calcium platinum silicide (CaPtSi3) (I4mm), (101) surface, a half-occupied layer of Ca termination above Si
functional: r2SCAN
γ_avg: 1.08 J m⁻²
mean tensile surface stress averaged over in-plane directions: 1.1 N/m

zirconium silicide (Zr10Si7) (P-31m), (0001) surface, 2 Zr termination above Zr3Si3 and, on the other side, Zr3Si3 termination above Zr2Si
functional: r2SCAN
γ_avg: 1.75 J m⁻²
mean tensile surface stress averaged over in-plane directions: 1.1 N/m